DFT results

| Crystal | Space group | Method | Remark | Result |
|---|---|---|---|---|
| Na2AgRuF8 | Cmmm | r2SCAN shifted to the HSE06 gap | - | calculated energy difference ΔE (absorption onset minus band gap) 0.00 eV; photon energy at which the direct absorption coefficient reaches 10 μm⁻¹ 1.39 eV; optical absorption coefficient for vertical transitions at a wavelength of 589 nm 8.4 per μm; ideal PCE at 0.5 μm absorber thickness (direct transitions only) 28.2 % |
| LaPd5In2 | Immm | r²SCAN | - | La 5d PDOS per atom integrated over occupied states 2.1; mean energy of the filled lanthanum 5d states measured from the Fermi level -3.05 eV; La 4f PDOS per atom integrated over occupied states 0.2; mean energy of the filled lanthanum 4f states measured from the Fermi level -2.62 eV; Pd 4d PDOS per atom integrated over occupied states 9.3; mean energy of the filled palladium 4d states measured from the Fermi level -3.01 eV |
| BiSc4SbSe2 | #10 | r²SCAN | metallic, and in good metals electrons carry most of the heat | B/G 1.63; longitudinal wave velocity 4.77 km s⁻¹; transverse sound velocity 2.77 km s⁻¹; average acoustic velocity 3.07 km s⁻¹; characteristic Debye temperature Θ 321 K; minimum lattice thermal conductivity 0.70 W m⁻¹ K⁻¹ |
| La3Zn3Si | Imm2 | r²SCAN | - | shear modulus G 24.8 GPa; modulus of elasticity 64.5 GPa; Poisson's coefficient ν 0.30; mass density 5.91 g/cc; B 53.4 GPa; universal elastic anisotropy (AU) 0.39 |